Simulation summary

Compound; Symmetry; Theory; Remark; Bulk modulus [GPa]
In2 La6 N1 O1; Fm-3m, cubic; PBEsol; -; 72
Rb2AuCuTe2; P-6m2; PBEsol; -; 32
Hg6SSe5; P3m1; PBEsol; -; 52
Ag1 B2 Li1 O4; I-4, tetragonal; MACE-MPA-0 (machine-learned potential); -; 179
Cs2ZnCl4 (cesium tetrachlorozincate); I4/mmm, tetragonal; PBEsol+D3; -; 23
Al2 B1 Ga3 P6; P3m1, trigonal; PET-OMat-S (machine-learned potential); -; 85
Os2 Sn1 Ti1; Fm-3m, cubic; LDA; -; 272
Ag1 Sc1 Y1; I4mm, tetragonal; PBEsol; -; 64
ordered Ba0.5Ca0.5Se0.5S0.5; P1, triclinic; SevenNet-l3i5 (machine-learned potential); -; 44
Au2 Ga1 Y3; P4/mmm, tetragonal; MACE-MPA-0 (machine-learned potential); -; 79
Br1 Cl3 O1 Rb1 V1; P1, triclinic; PBEsol; -; 8
Co4 Ir1 Rh5; Cmmm, orthorhombic; r²SCAN; "not the ground state; doubtful"; 220
Nb1 Ru1 V1; I4mm, tetragonal; PBEsol; -; 241
ordered Al2Se0.5S2.5; Cm, monoclinic; HSE06+D3(BJ); -; 51
Ag2 Lu1 Se6 Sr2 Y1; Cm, monoclinic; PET-MAD-S 1.6 (machine-learned potential); -; 53
InGaS2Se; Cm; MACE-MPA-0 (machine-learned potential); -; 26
WNi2Au; P4/mmm; MACE-MPA-0 (machine-learned potential); -; 198
Hf2CSe; R3m; MACE-MPA-0 (machine-learned potential); -; 170
Ba2 Pb1 Se3 Sr1 Te1; Pm, monoclinic; PBEsol; -; 42
WPdCo; Cmcm; PBEsol; -; 284
Al2 As1 Ga1 P2; Cm, monoclinic; PBEsol; -; 81
In1 La2 Si2; Immm, orthorhombic; PBEsol; -; 72
HfMo3C4; Cmmm; PBEsol; -; 330
Al3 As2 Cu1 Se2; P-4m2, tetragonal; PET-OMat-S (machine-learned potential); -; 65